Crystal; Space group; Case; Method; Result
Aurivillius-phase strontium bismuth tantalate; Cmc21, orthorhombic; Er substitutional on Ta; HSE06 hybrid DFT; "Er–O nearest-neighbour bond length for charge 0 2.13 Å; Er displacement from the ideal lattice site, charge state 0 0.24 Å; Er–O nearest-neighbour bond length for charge -2 2.13 Å; Er displacement from the ideal lattice site, charge state -2 0.11 Å"
ceria (cerium dioxide); -; Er substitutional on Ce; HSE06 hybrid DFT; "Er–O nearest-neighbour bond length for charge -1 2.38 Å; Er displacement from the ideal lattice site, charge state -1 0.00 Å"